{"compound": "Sc₆AlN₇", "space_group": "C2/m, monoclinic", "method": "HSE06+D3(BJ)-ATM", "computed energy gap [eV]": 1.2}
{"compound": "TiWAl", "space_group": "P-6m2, hexagonal", "method": "PET-OMat-S (machine-learned potential)", "remark": "without LO-TO splitting", "ω_max(Γ) [cm⁻¹]": 281}
{"compound": "HfPt₂SSe₅", "system": "freestanding sheet, +2% uniaxial strain along the shortest lattice vector", "method": "DFT (PBE)", "remark": "doubtful", "E_vac − E_VBM [eV]": 5.6}
{"compound": "Co2GeSi", "space_group": "Pmn21", "method": "PW91", "magnetization M [μ_B/atom]": 0.2}